Computed values

Compound	System	Functional	Remark	Ionic polarization calculated from formal charges [μC cm⁻²]
BaTiO₃ (perovskite, 8 f.u.) with Nd-for-Ba substitution (×2) and Ba vacancy (×1)	stress-free P4mm structure, most stable ordering found, pseudocubic frame with a ≤ b ≤ c	LDA	not checked against measurements; the cell is polar, so this may be a frozen ferroelectric's response; includes local shifts around the defects	16.6
BaTiO₃-based perovskite alloy with 4 Na on the Ba sublattice and 4 Ta on the Ti sublattice per 8 formula units	one SQS supercell, zero stress, Cc symmetry, a_pc ≤ b_pc ≤ c_pc	r2SCAN+rVV10	not checked against measurements; the cell is polar, so this may be a frozen ferroelectric's response; includes local shifts around the defects	12.1
anatase TiO2 with 1 Er for Ti and 1 F for O in 16 formula units	lowest arrangement found, stress-free, space group Pm, the ideal anatase cell's axes a ≤ b	PBEsol	not checked against measurements; functionals disagree on whether it's polar; the cell is polar, so this may be a frozen ferroelectric's response; includes local shifts around the defects	2.2
SrZrO₃ (perovskite, 8 f.u.) with N-for-O substitution (×2) and O vacancy (×1)	stress-free P1 cell, most stable ordering found, pseudocubic frame with a ≤ b ≤ c	PBEsol	not checked against measurements; the cell is polar, so this may be a frozen ferroelectric's response; includes local shifts around the defects	4.2
SrZrO₃ perovskite with 2 Y on Zr sites and 1 oxygen vacancy per 8 f.u.	lowest-energy ordering sampled, stress-free Pm structure, pseudocubic axes labeled so that a ≤ b ≤ c	r2SCAN+rVV10	not checked against measurements; the cell is polar, so this may be a frozen ferroelectric's response; includes local shifts around the defects	3.3
BaTiO₃-based perovskite alloy with 1 Nd on the Ba sublattice and 1 Al on the Ti sublattice per 8 formula units	unstressed R3m structure, one quasi-random configuration, a ≤ b ≤ c in pseudocubic notation	LDA	not checked against measurements; the cell is polar, so this may be a frozen ferroelectric's response; includes local shifts around the defects	11.1
8-formula-unit perovskite SrZrO₃ cell containing 1 Bi and 1 Li in place of Sr atoms	lowest-energy ordering sampled, stress-free Pm structure, pseudocubic axes labeled so that a ≤ b ≤ c	PBEsol	not checked against measurements; the cell is polar, so this may be a frozen ferroelectric's response; includes local shifts around the defects	11.8